Σ31 (7-32)[11-2] symmetric tilt grain boundary in fcc Rh
functional: RPBE
remark: the same calculation in r2SCAN missed its lab check
EGB: 1.201 J m-2